DFT results

| formula | space group | case | functional | remark | result |
|---|---|---|---|---|---|
| tetragonal Pt₂AuZn₃ | P4/mmm | at 3 GPa | BEEF-vdW | - | D(E) averaged from about 0.2 eV below to about 0.2 eV above E_F 0.269 states/eV per atom |
| tetragonal Ga₂SiTe | I-42d | - | hybrid DFT (HSE06) | - | theoretical min. direct gap 1.600 eV |
| tetragonal HgTaPd | P4/nmm | - | DFT (r2SCAN) | - | D(E) averaged from about 0.2 eV below to about 0.2 eV above E_F 0.402 states/eV per atom |
| tetragonal GaAlP₂ | P-4m2 | +1% biaxial strain in the (001) plane | PET-OMAD-S (machine-learned potential) | - | energy difference ΔE with respect to the unstrained lattice 1.478 meV per atom; mean in-plane stress σ_∥ (positive = tensile) 1.162 GPa |
| monoclinic NbP₂ (niobium diphosphide) | C2/m | - | PET-OMAD-S (machine-learned potential) | without LO-TO splitting | top zone-centre optical mode 397 cm-1 |
| tetragonal TiIrRhAl | I-4m2 | - | DFT (r2SCAN) | - | E_f -1.09 eV per atom |
| tetragonal Bi₃O₄Br | P4/mmm | - | DFT (LDA) | - | effective mass of electrons 0.24 m0 |
| tetragonal K₂GeCl₆ | I4/m | - | DFT (LDA) | - | mean clamped-ion dielectric constant 3.053; directionally averaged long-wavelength refractive index 1.747 |